DFT results

WRh3 (P63/mmc), Mg substituting for W, 1 in 6 by vdW-DF2 (remark: doubtful: it includes the strain energy of another functional's geometry) -> substitution energy -0.87 eV
ordered In0.875Al0.125P0.25As0.75 (Pmm2), substitutional nitrogen on the phosphorus site (N(P)) (next to 4 In), site fraction 1/4 by r2SCAN -> substitution energy 1.27 eV
stannite-type Cu2GeHgS4, substitutional palladium on the copper site (Pd(Cu)), site fraction 1/8 by AM05 (remark: doubtful: it includes the strain energy of another functional's geometry) -> substitution energy 0.75 eV
CdPb4Te5 (C2/m), substitutional tin on the lead site (Sn(Pb)) (site 2 of 2), site fraction 1/12 by rev-vdW-DF2 (remark: doubtful: it includes the strain energy of another functional's geometry) -> substitution energy 0.30 eV
BiGaIr2Nb2 (Fdd2), substitutional iron on the iridium site (Fe(Ir)), site fraction 1/8 by SevenNet-l3i5 (machine-learned potential) -> substitution energy 0.47 eV
Al8Mo2W (C2/m), substitutional mercury on the aluminum site (Hg(Al)) (next to 8 Al, 3 Mo and 1 W), site fraction 1/24 by r2SCAN -> substitution energy 2.05 eV
ordered Pb2SnS1.5Se1.5 (P1), substitutional gallium on the lead site (Ga(Pb)) (site 4 of 4), site fraction 1/8 by r2SCAN (remark: doubtful) -> substitution energy 1.14 eV
delafossite ScCuO2 (R-3m), La substituting for Sc, 1 in 13 by r2SCAN (remark: doubtful) -> substitution energy 1.42 eV
WAl5 (P6322), Pb substituting for Al (site 1 of 3), 1 in 40 by PET-OMat-S (machine-learned potential) -> substitution energy 2.61 eV
CoIr2Mn (P4/mmm), substitutional iron on the manganese site (Fe(Mn)), site fraction 1/8 by MACE-MPA-0 (machine-learned potential) -> substitution energy 0.61 eV
Sn3GeO8 (Pmmm), P substituting for O (site 4 of 4), 1 in 16 by PBEsol+D3(BJ) (remark: doubtful: it includes the strain energy of another functional's geometry) -> substitution energy 5.19 eV
As4Co2Pd2Ti3 (Pm), substitutional platinum on the palladium site (Pt(Pd)) (10-fold site), site fraction 1/6 by PET-OMAD-S (machine-learned potential) -> substitution energy 0.08 eV
ordered Mg0.75Hg0.25Se (Pmn2_1), substitutional silver on the mercury site (Ag(Hg)), site fraction 1/4 by PBEsol -> substitution energy 1.33 eV
AgHgSI (P212121), Te substituting for I, 1 in 8 by PBEsol -> substitution energy 1.57 eV
Ru3Rh (P63/mmc), Cu substituting for Ru, 1 in 18 by HSE06 -> substitution energy 0.75 eV
chalcopyrite CuInSe2 (I-42d), substitutional antimony on the selenium site (Sb(Se)), site fraction 1/16 by MACE-MPA-0 (machine-learned potential) -> substitution energy 1.12 eV